Calculated properties

According to PBE+D3(BJ), SrHCl (P4/nmm) has an ε<sub>s</sub> of 9. According to GGA-PBE, Tl<sub>3</sub>VSe<sub>4</sub> (I-43m, #217) has an ε<sub>s</sub> of 23.